## amorphous SiO<sub>2</sub> film surface with an areal OH density of 4.1/nm², reaction O-H* + Ta(NMe2)5 → O-Ta(NMe2)4* + HNMe2 (Ta(NMe2)5 = pentakis(dimethylamido)tantalum) at a full inhibitor layer of bis(dimethylamino)dimethylsilane (bound by SiMe2(NMe2)2 + H* → SiC4H12N* + C2H7N; 2.1 per nm²), less one molecule per cell,, supercell area of 1.45 nm²
r²SCAN+rVV10 results
remark: one patch of a glass that a learned potential made; the reference layer relaxed to a lower form; the slab has a lower form
transition-state Bader charge of the reacting O atom: -1.54 e
transition-state Bader charge of the reacting H atom: 0.59 e
transition-state Bader charge of the reacting Ta atom: 2.62 e
transition-state Bader charge of the reacting N atom: -1.21 e